Relaxed structures from a DFT study of randomly placed Sb atoms on Cu sites in Cu (Fm-3m); 12.0 per 100 lattice sites

They can include metastable forms, forms that only their symmetry keeps from distorting, and reference structures, such as a clean host or a free molecule. Many lattices were held, and may come from another functional. Learned potentials proposed many of the starting structures, and made any amorphous part.

A periodic cell (183 Cu and 25 Sb atoms), relaxed in PBEsol with the lattice free:
208
Lattice="3.6969 -9.3655 9.3353 3.6863 -7.4338 -11.1397 12.8705 5.5788 -0.0128" pbc="T T T"
Cu 3.792 -7.397 -11.096
Cu 5.444 -7.286 -9.331
Cu 9.145 -3.624 -9.324
Sb 7.547 -5.703 -9.159
Cu 11.152 -5.67 -9.174
Cu 16.413 -3.747 -9.229
Cu 13.026 -3.829 -9.136
Cu 14.682 -1.866 -9.147
Sb 5.66 -9.364 -7.889
Cu 11.161 -7.564 -7.352
Cu 3.588 -7.437 -7.412
Cu 16.467 -5.67 -7.369
Cu 5.439 -5.518 -7.359
Cu 12.988 -1.84 -7.36
Cu 14.717 -0.011 -7.417
Cu 7.596 -7.599 -7.344
Cu 9.359 -5.756 -7.25
Cu 13.02 -5.709 -7.333
Sb 11.111 -3.817 -7.304
Cu 14.749 -3.769 -7.309
Cu 7.343 -3.67 -7.342
Cu 7.462 -5.596 -5.666
Cu 9.304 -11.177 -5.595
Cu 11.117 -9.373 -5.6
Cu 9.351 -7.58 -5.558
Sb 5.518 -7.54 -5.562
Cu 12.919 -7.549 -5.566
Cu 3.606 -5.586 -5.551
Cu 9.217 -3.741 -5.593
Cu 5.447 -3.617 -5.624
Cu 7.271 -1.832 -5.64
Cu 12.918 -0.065 -5.578
Sb 5.546 -11.275 -5.48
Cu 7.57 -9.393 -5.529
Cu 16.498 -7.527 -5.538
Cu 11.187 -5.756 -5.512
Cu 14.715 -5.68 -5.524
Cu 13.023 -3.791 -5.485
Cu 11.204 -1.892 -5.532
Cu 14.706 -1.885 -5.529
Cu 16.377 -3.784 -5.436
Cu 7.441 -3.684 -3.991
Cu 5.278 -1.728 -3.959
Cu 9.32 -5.737 -3.903
Cu 11.063 -11.149 -3.755
Cu 9.366 -9.327 -3.764
Cu 7.552 -7.463 -3.761
Cu 14.676 -7.512 -3.77
Cu 12.881 -5.681 -3.756
Cu 11.186 -3.816 -3.792
Cu 9.392 -1.972 -3.804
Cu 11.263 -0.029 -3.78
Cu 9.288 -12.986 -3.715
Cu 7.529 -11.2 -3.735
Cu 14.613 -11.098 -3.683
Cu 12.848 -9.333 -3.741
Cu 16.51 -9.208 -3.668
Cu 11.122 -7.528 -3.723
Cu 16.51 -5.665 -3.664
Cu 14.657 -3.742 -3.664
Cu 12.913 -1.923 -3.716
Cu 14.613 -0.058 -3.678
Cu 12.871 1.854 -3.677
Cu 5.423 -9.338 -3.634
Cu 3.51 -7.471 -3.616
Cu 18.407 -7.448 -3.62
Sb 5.54 -5.417 -3.59
Cu 3.598 -3.634 -3.618
Sb 7.096 -1.693 -2.169
Cu 14.651 -9.225 -1.974
Sb 9.288 -4.018 -1.984
Sb 9.409 0.174 -1.966
Sb 14.704 -13.281 -1.933
Cu 11.056 -13.007 -1.869
Cu 7.401 -12.891 -1.938
Cu 9.345 -11.115 -1.938
Cu 12.751 -11.122 -1.897
Cu 16.491 -11.112 -1.923
Sb 7.394 -9.285 -1.857
Cu 11.053 -9.293 -1.855
Cu 12.822 -7.563 -1.851
Cu 5.465 -7.435 -1.855
Cu 9.349 -7.435 -1.871
Cu 16.534 -3.754 -1.892
Cu 11.158 -1.916 -1.901
Cu 14.543 -1.895 -1.862
Cu 5.151 -0.009 -1.871
Cu 11.228 1.951 -1.921
Cu 9.157 -14.87 -1.817
Cu 5.473 -11.198 -1.814
Sb 18.491 -9.303 -1.789
Cu 16.546 -7.466 -1.794
Cu 11.191 -5.737 -1.846
Sb 14.65 -5.65 -1.784
Cu 3.399 -5.58 -1.836
Cu 1.731 -3.744 -1.777
Cu 12.822 -3.736 -1.831
Cu 3.474 -1.85 -1.753
Cu 12.865 -0.017 -1.845
Cu 13.003 3.727 -1.804
Cu 7.404 -5.801 -1.696
Sb 5.227 -3.719 -1.187
Cu 5.436 1.708 -0.089
Sb 9.087 -12.898 0.015
Cu 11.059 -11.112 0.006
Sb 14.723 -10.853 0.013
Cu 5.48 -9.335 0.044
Cu 12.746 -9.225 -0.001
Sb 3.59 -7.46 0.02
Cu 11.035 -7.472 0.046
Cu 16.586 -5.596 0.038
Cu 12.804 -1.949 0.037
Cu 14.49 -0.08 0.031
Cu 3.55 -0.033 0.026
Cu 12.897 1.81 0.039
Sb 11.048 3.737 0.002
Cu 7.257 -11.095 0.089
Cu 9.262 -9.302 0.052
Cu 16.696 -9.206 0.129
Cu 14.726 -7.564 0.059
Cu 7.418 -7.497 0.123
Cu 18.422 -7.353 0.058
Cu 9.275 -5.736 0.102
Cu 12.836 -5.674 0.112
Cu 11.151 -3.881 0.075
Cu 14.588 -3.757 0.09
Cu 5.597 -1.523 0.075
Cu 11.193 -0.022 0.087
Cu 7.413 0.087 0.124
Cu 7.333 -14.962 0.186
Cu 5.633 -5.784 0.216
Cu 7.47 -3.971 0.22
Cu 1.782 -1.843 0.16
Cu 9.311 1.731 0.187
Cu 3.261 -3.778 0.264
Sb 9.306 -1.953 0.33
Cu 12.768 -11.226 1.838
Cu 5.487 -11.099 1.833
Cu 7.334 -9.311 1.838
Cu 10.984 -9.328 1.818
Cu 12.926 -7.45 1.809
Cu 16.542 -7.379 1.803
Cu 14.725 -5.628 1.825
Cu 5.556 -3.807 1.835
Cu 16.523 -3.786 1.848
Cu 3.991 -1.883 1.759
Cu 7.322 -13.037 1.926
Cu 9.171 -11.121 1.914
Cu 5.506 -7.519 1.919
Cu 9.217 -7.484 1.854
Cu 7.395 -5.701 1.939
Cu 3.671 -5.585 1.942
Cu 11.075 -5.631 1.888
Cu 12.874 -3.776 1.886
Cu 14.62 -1.869 1.903
Cu 12.808 -0.114 1.931
Cu 14.482 1.58 1.879
Cu 14.894 -9.214 1.969
Cu 9.246 -3.914 1.999
Cu 7.312 -1.974 1.955
Cu 11.162 -1.941 2.026
Cu 5.751 -0.069 2.018
Cu 9.259 -0.012 2.039
Cu 11.091 1.714 1.995
Cu 9.12 -9.328 3.549
Cu 11.072 -7.454 3.541
Cu 7.306 -11.118 3.647
Cu 5.522 -9.316 3.614
Cu 7.237 -7.506 3.593
Cu 12.997 -5.63 3.61
Cu 16.496 -5.552 3.634
Cu 14.754 -3.723 3.553
Sb 12.959 -9.372 3.694
Sb 18.333 -7.455 3.737
Cu 3.693 -7.407 3.681
Cu 14.835 -7.408 3.715
Cu 9.144 -5.66 3.675
Cu 5.553 -5.611 3.669
Cu 3.83 -3.803 3.653
Cu 7.383 -3.8 3.689
Cu 11.044 -3.741 3.693
Cu 5.634 -1.984 3.749
Cu 9.219 -1.957 3.729
Cu 12.93 -1.819 3.71
Cu 14.736 -0.083 3.686
Cu 11.055 -0.109 3.801
Cu 10.91 -9.226 5.328
Sb 8.835 -7.632 5.547
Cu 5.598 -7.366 5.54
Cu 13.023 -7.394 5.498
Cu 14.821 -5.667 5.535
Cu 3.868 -5.576 5.542
Cu 7.287 -5.516 5.526
Cu 7.069 -9.48 5.592
Sb 11.039 -5.667 5.558
Cu 9.144 -3.725 5.551
Sb 16.675 -3.72 5.579
Sb 13.077 -3.548 5.581
Cu 10.969 -1.889 5.576
Cu 14.86 -1.643 5.601
Cu 5.514 -11.299 5.713
Cu 10.915 -7.734 7.389
Cu 3.838 -7.33 7.417
Cu 9.011 -5.576 7.437
Cu 13.014 -5.634 7.382
Cu 14.851 -3.721 7.484
Cu 5.548 -9.329 7.598
Cu 7.185 -7.45 7.564

A periodic cell (183 Cu and 25 Sb atoms), relaxed in PBEsol with the lattice free:
208
Lattice="3.3145 -7.2108 -11.333 -11.5953 3.1962 -7.8326 7.7862 10.8114 -3.3884" pbc="T T T"
Cu -4.316 1.469 -20.766
Cu -2.447 3.23 -20.728
Cu -0.507 4.942 -20.681
Cu -6.293 -2.038 -19.041
Cu -4.393 -0.385 -19.007
Cu -2.575 1.351 -19.041
Cu -0.613 3.142 -18.984
Cu -4.247 3.242 -18.901
Cu 1.261 4.832 -18.925
Cu -2.369 4.93 -18.799
Cu -0.383 6.762 -18.762
Sb -0.742 1.155 -17.265
Cu -6.406 -4.078 -17.179
Cu -4.535 -2.26 -17.196
Cu -8.072 -2.071 -17.184
Cu -2.673 -0.606 -17.198
Cu -6.19 -0.37 -17.176
Cu 1.286 2.85 -17.17
Cu -4.332 1.355 -17.134
Cu -2.565 3.178 -17.071
Sb 3.156 4.687 -17.071
Cu -0.521 4.893 -17.088
Cu -4.195 5.052 -16.978
Cu 1.365 6.659 -17.002
Cu -2.237 6.75 -16.986
Cu -0.273 8.504 -16.924
Cu 3.852 2.157 -16.5
Cu 5.639 4.028 -16.438
Cu -4.566 -4.157 -15.491
Cu -2.726 -2.406 -15.45
Cu -6.305 -2.29 -15.386
Cu -0.805 -0.651 -15.4
Cu -7.932 -0.36 -15.358
Cu 1.122 -2.412 -15.273
Cu -4.451 -0.557 -15.342
Cu -2.66 1.192 -15.27
Cu -6.041 1.334 -15.292
Cu -4.252 3.173 -15.197
Cu 1.33 4.729 -15.204
Cu 3.286 6.543 -15.183
Cu -0.452 6.592 -15.187
Cu -2.528 5.085 -15.125
Cu -5.867 5.153 -15.116
Cu -4.119 6.906 -15.06
Cu -2.03 8.43 -15.119
Cu 1.483 8.415 -15.148
Sb -0.785 3.238 -15.026
Cu 4.035 0.35 -14.795
Cu 5.653 2.154 -14.666
Cu 7.408 3.942 -14.655
Sb 1.921 1.806 -14.647
Cu 9.109 1.994 -14.61
Cu 3.88 3.971 -14.588
Cu 5.672 5.809 -14.601
Cu -2.702 -4.31 -13.679
Cu -4.518 -2.436 -13.587
Sb -0.793 -2.465 -13.543
Cu -2.71 -0.632 -13.532
Cu -6.22 -0.544 -13.51
Cu 1.059 -0.491 -13.499
Cu -9.579 -0.331 -13.515
Cu -0.831 1.072 -13.501
Cu -4.394 1.237 -13.445
Cu -7.822 1.381 -13.402
Cu -2.631 3.051 -13.268
Cu -5.958 3.207 -13.316
Cu -4.22 5.028 -13.28
Cu 3.336 8.278 -13.294
Cu -0.396 8.495 -13.267
Sb 1.398 6.502 -13.244
Cu -2.32 6.774 -13.248
Cu -5.867 6.91 -13.2
Sb 3.466 -1.51 -13.106
Cu -0.641 4.901 -13.113
Cu -3.972 8.576 -13.101
Cu -2.01 10.316 -13.107
Cu -0.295 -5.034 -12.988
Cu 1.65 -3.371 -12.979
Cu 3.92 2.09 -12.85
Cu 2.035 3.91 -12.891
Cu 5.545 0.181 -12.785
Cu 7.318 1.908 -12.773
Cu 5.672 3.847 -12.831
Cu 3.873 5.734 -12.815
Cu 7.496 5.75 -12.828
Cu 5.723 7.592 -12.77
Sb 9.182 3.782 -12.628
Cu -2.716 -2.562 -11.742
Cu -4.454 -0.71 -11.726
Cu -0.784 -0.723 -11.65
Cu -2.563 1.084 -11.72
Cu -0.669 2.8 -11.718
Cu -7.972 -0.531 -11.645
Cu -6.153 1.232 -11.62
Cu -9.622 1.437 -11.649
Cu -4.334 3.115 -11.542
Cu -7.73 3.161 -11.543
Cu -2.498 4.899 -11.534
Cu -0.549 6.838 -11.452
Cu -5.938 5.038 -11.425
Cu -4.09 6.789 -11.353
Cu 1.464 8.373 -11.37
Cu -2.23 8.568 -11.307
Cu -0.251 10.169 -11.318
Cu 1.573 -5.08 -11.206
Cu -5.798 8.577 -11.163
Cu -3.896 10.398 -11.154
Cu -1.976 11.975 -11.23
Cu 3.554 -3.434 -11.147
Cu -0.174 -3.251 -11.109
Cu 5.489 -1.705 -11.083
Cu 1.715 -1.504 -11.106
Sb 1.834 1.986 -11.103
Cu 3.752 0.18 -10.982
Cu 5.573 1.94 -10.954
Cu 3.738 3.785 -10.955
Sb 5.569 5.56 -10.875
Cu 3.95 7.641 -10.896
Cu 7.396 3.618 -10.836
Cu 9.55 5.564 -10.818
Cu 2.147 5.714 -10.848
Sb -0.311 4.761 -10.028
Cu -2.598 -0.898 -9.883
Cu -2.448 3.036 -9.876
Cu -6.27 -0.701 -9.821
Cu -7.926 1.186 -9.788
Cu -9.569 3.066 -9.792
Sb -0.7 0.988 -9.673
Sb -4.292 1.138 -9.738
Cu -6.061 3.141 -9.709
Cu -4.187 4.888 -9.662
Cu -2.251 6.633 -9.605
Cu -7.699 5.082 -9.543
Cu -5.874 6.769 -9.49
Cu -0.412 8.407 -9.519
Cu 1.533 10.143 -9.474
Cu 1.801 -3.36 -9.377
Cu -3.989 8.513 -9.45
Cu -2.089 10.262 -9.413
Cu -0.208 11.955 -9.358
Cu 3.687 -1.719 -9.317
Cu -0.074 -1.502 -9.347
Cu 5.636 0.073 -9.267
Cu 1.869 0.15 -9.207
Cu 3.801 2.053 -9.139
Cu 7.654 5.34 -9.098
Cu 5.651 3.703 -9.009
Cu 2.098 3.904 -9.021
Cu 5.75 7.513 -8.991
Cu 3.959 9.351 -9.024
Cu 3.894 5.642 -8.903
Sb 1.981 7.529 -8.901
Cu -4.418 -0.845 -8.01
Cu -2.296 4.596 -7.978
Cu -6.189 1.074 -7.889
Cu -4.226 3.114 -7.875
Sb -11.428 3.255 -7.946
Sb -7.857 3.085 -7.786
Cu -4.022 6.539 -7.832
Cu -2.105 8.376 -7.754
Cu -1.93 1.889 -7.666
Cu -5.925 4.952 -7.733
Cu -0.219 10.067 -7.657
Cu 1.672 11.953 -7.637
Sb -0.005 -3.221 -7.45
Cu 1.941 -1.603 -7.403
Cu -1.97 -1.325 -7.447
Sb 3.83 0.15 -7.362
Cu 0.126 0.271 -7.315
Cu 2.004 2.034 -7.27
Sb 7.913 7.158 -7.306
Cu 3.911 3.792 -7.189
Cu 5.736 5.533 -7.196
Sb 5.766 9.553 -7.164
Sb 0.16 3.911 -7.115
Cu 2.19 5.689 -7.056
Cu 4.019 7.479 -7.11
Cu 2.247 9.481 -7.017
Cu 0.253 7.683 -6.929
Cu 3.99 11.368 -6.917
Sb -4.163 1.149 -6.131
Sb -1.839 6.264 -6.039
Cu -6.023 3.087 -5.914
Cu -4.131 4.772 -5.94
Cu -2.161 3.185 -5.715
Cu -1.733 0.483 -5.627
Cu 0.036 -1.422 -5.541
Cu 1.942 0.129 -5.486
Cu 0.133 1.972 -5.437
Cu 3.945 1.985 -5.417
Cu 2.146 3.82 -5.344
Cu 3.918 5.51 -5.289
Cu 2.309 7.556 -5.29
Cu 7.891 9.007 -5.337
Cu 0.552 5.794 -5.214
Cu 3.994 9.406 -5.143
Sb 5.723 7.287 -5.027
Cu -4.19 2.948 -4.141
Cu 0.09 3.839 -3.69
Cu 0.074 0.227 -3.597
Sb 2.034 1.961 -3.541
Cu -1.763 2.144 -3.536
Cu 3.985 3.75 -3.488
Cu 2.239 5.564 -3.45
Cu 3.889 7.405 -3.249
Cu -1.889 0.387 -1.728
Cu 0.075 2.096 -1.749
Cu 2.093 3.784 -1.604

A periodic cell (183 Cu and 25 Sb atoms), relaxed in PBEsol with the lattice free:
208
Lattice="0.137 7.4096 10.9897 -0.1092 -11.1307 7.3374 15.0273 0.1836 0.0589" pbc="T T T"
Cu 0.119 -1.366 1.654
Cu 3.959 -1.615 1.83
Sb 7.43 -1.552 1.942
Sb 11.401 -1.58 1.896
Cu 2.053 0.075 1.865
Cu 9.427 0.224 1.934
Cu 5.644 0.268 1.902
Cu 13.215 0.292 1.935
Sb 0.035 -3.543 2.917
Cu 2.116 -5.138 3.517
Cu 2.076 -1.696 3.597
Cu 5.671 -5.355 3.726
Cu 3.895 -3.446 3.654
Cu 0.097 0.077 3.706
Cu 3.871 0.108 3.708
Cu 1.948 1.804 3.734
Cu 7.424 -3.605 3.835
Cu 11.297 -3.511 3.798
Cu 5.633 -1.658 3.788
Cu 13.233 -1.558 3.796
Cu 11.315 0.229 3.839
Cu 7.577 0.28 3.79
Cu 5.706 1.912 3.821
Cu 9.475 1.956 3.772
Cu 13.181 1.95 3.78
Cu 9.238 -5.605 3.867
Cu 9.439 -1.638 3.85
Cu 12.733 -7.574 5.418
Sb 0.351 -5.386 5.425
Cu 7.536 -1.576 5.44
Cu 2.061 0.009 5.434
Cu 7.419 -5.546 5.522
Cu 9.452 -3.61 5.459
Cu 5.523 -3.542 5.474
Cu 3.875 -1.677 5.538
Cu 11.319 -1.75 5.518
Cu 5.712 0.153 5.54
Cu 9.365 0.194 5.532
Cu 3.87 1.903 5.499
Cu 1.813 3.577 5.493
Cu 1.788 -7.516 5.571
Cu 9.232 -7.407 5.559
Cu 5.709 -7.334 5.622
Cu 11.122 -5.561 5.583
Cu 3.787 -5.331 5.555
Cu 13.113 -3.577 5.568
Cu 2.188 -3.451 5.599
Sb 0.106 -1.78 5.636
Cu 13.211 0.26 5.591
Cu 7.568 1.96 5.599
Cu 15.01 1.999 5.6
Cu 11.312 2.061 5.571
Cu 9.452 3.723 5.623
Cu 13.182 3.735 5.587
Sb 14.632 -7.673 7.179
Cu 3.71 -7.34 7.189
Cu 9.327 -5.556 7.219
Cu 13.136 -5.497 7.223
Cu 11.278 -3.63 7.231
Sb 7.451 -3.487 7.169
Cu 9.389 -1.719 7.243
Cu 7.425 -10.949 7.339
Cu 1.905 -9.373 7.317
Cu 12.768 -9.41 7.286
Cu 5.604 -9.232 7.293
Cu 11.107 -7.489 7.302
Cu 5.524 -5.463 7.32
Cu 5.663 -1.63 7.311
Cu 3.952 0.105 7.314
Cu 7.52 0.143 7.336
Cu 5.763 1.946 7.35
Cu 7.575 3.804 7.341
Cu 3.829 -11.026 7.374
Cu 9.253 -9.228 7.373
Cu 7.506 -7.391 7.364
Cu 2.104 -5.391 7.393
Cu 0.056 -3.796 7.444
Cu 3.852 -3.565 7.411
Cu 13.172 -1.817 7.423
Sb 11.281 0.149 7.353
Sb 1.921 1.686 7.399
Cu 9.335 2.015 7.39
Cu 11.285 3.798 7.446
Cu 15.051 3.859 7.448
Sb 4.001 3.952 7.375
Cu 1.976 -1.699 7.474
Cu 13.193 2.104 7.492
Cu 14.946 0.172 7.613
Cu 9.442 -3.586 9.026
Cu 11.224 -1.885 9.047
Sb 11.257 -5.588 9.129
Cu 13.166 -3.719 9.069
Cu 0.033 -1.976 9.146
Cu 7.425 -1.671 9.149
Cu 9.253 0.135 9.122
Cu -0.033 -9.485 9.199
Cu 3.666 -9.333 9.199
Cu 7.497 -9.209 9.232
Cu 11.173 -9.238 9.223
Sb 1.876 -7.455 9.161
Sb 5.455 -7.477 9.21
Cu 9.38 -7.545 9.215
Cu 14.905 -5.496 9.212
Cu 3.819 -5.341 9.246
Cu 1.84 -3.699 9.18
Cu 13.056 0.053 9.245
Cu 5.758 0.21 9.168
Cu 3.956 1.984 9.232
Cu 7.551 1.984 9.157
Cu 11.14 2.01 9.192
Cu 5.879 3.842 9.214
Cu 9.358 3.821 9.151
Cu 11.258 5.607 9.23
Cu 7.643 5.663 9.175
Cu 15.058 5.712 9.159
Cu 4.096 5.763 9.248
Cu 13.064 -7.556 9.264
Cu 5.685 -3.617 9.268
Sb 3.818 -1.715 9.321
Cu 2.061 3.965 9.27
Sb 7.688 -5.533 9.391
Cu 13.074 3.95 9.363
Cu 1.81 0.001 9.5
Sb 14.893 2.149 9.693
Cu 11.072 0.07 10.925
Cu 9.316 1.883 10.921
Cu 11.132 3.779 10.91
Cu 9.426 5.683 10.95
Sb 12.998 -1.954 11.018
Sb 9.288 -1.819 10.973
Cu 14.83 -0.134 11.044
Cu 7.461 0.173 11.005
Cu 4.003 0.279 11.05
Cu 12.749 1.824 11.004
Cu 5.793 2.037 10.998
Cu 2.225 2.21 11.033
Cu 7.593 3.796 10.981
Cu 4.067 3.926 10.955
Cu 5.849 5.703 10.963
Cu 2.179 5.786 11.001
Cu 13.348 5.902 10.95
Cu 11.22 -7.457 11.083
Cu 14.872 -7.431 11.07
Cu 13.117 -5.634 11.054
Cu 5.621 -5.468 11.133
Cu 11.161 -3.85 11.111
Cu 14.926 -3.694 11.052
Cu 7.405 -3.619 11.122
Cu 1.76 -2.065 11.103
Cu 5.754 -1.699 11.107
Cu 0.332 4.067 11.129
Cu 7.552 -7.476 11.163
Cu 3.725 -7.37 11.212
Cu 3.948 -3.574 11.159
Cu 9.422 -5.653 11.267
Sb 1.954 -5.349 11.324
Cu 13.126 3.808 12.352
Cu 14.734 1.885 12.531
Sb 1.809 0.122 12.575
Cu 2.407 4.044 12.703
Cu 5.707 -7.333 12.839
Cu 13.106 -3.862 12.849
Cu 12.982 -0.047 12.788
Cu 5.761 0.114 12.849
Cu 11.151 1.685 12.798
Cu 4.073 2.113 12.8
Cu 11.251 -5.687 12.889
Cu 14.849 -5.629 12.887
Cu 7.483 -5.519 12.878
Cu 9.238 -3.72 12.857
Cu 5.758 -3.562 12.925
Cu 3.913 -1.753 12.86
Cu 11.076 -1.755 12.887
Cu 7.469 -1.735 12.936
Cu 9.244 0.1 12.903
Cu 7.454 1.883 12.877
Cu 5.793 3.854 12.854
Cu 3.979 -5.311 12.954
Cu 14.995 -1.886 12.994
Sb 9.445 3.528 12.959
Cu 2.048 -3.538 13.112
Cu 1.726 -5.658 14.517
Cu 14.884 -3.769 14.561
Cu 13.03 -1.837 14.558
Cu 1.948 -1.646 14.614
Cu 14.937 0.082 14.597
Sb 12.963 1.814 14.613
Cu 9.252 -5.572 14.672
Cu 13.089 -5.621 14.747
Cu 5.812 -5.373 14.726
Sb 11.146 -3.714 14.65
Cu 7.544 -3.621 14.704
Cu 4.014 -3.543 14.693
Cu 9.24 -1.76 14.71
Cu 11.064 -0.056 14.685
Cu 7.533 0.085 14.729
Cu 5.804 -1.786 14.75
Sb 3.984 0.153 14.813
Cu 14.895 -1.837 16.131
Sb 1.928 -3.706 16.282
Cu 13.095 -3.642 16.44
Cu 9.269 -3.654 16.545
Cu 5.791 -3.593 16.53
Cu 7.569 -1.776 16.546
Cu 11.083 -1.847 16.516
Cu 3.918 -1.822 16.557
Cu 15.002 -3.403 18.18
Cu 11.123 -3.634 18.268
